{"formula": "gas-phase conversion of Ir(acac) into IrH(acac)(CH3) by oxidative addition of CH4", "case": "acac: acetylacetonate", "xc": "ωB97X-D3(BJ)", "Hirshfeld charge on the Ir in the product [e]": 0.14}
{"formula": "the gas-phase oxidative addition IrH(PF3)3 + H2O → IrH2(OH)(PF3)3", "xc": "ωB97X-D3(BJ)", "Hirshfeld charge on the Ir in the product [e]": -0.08}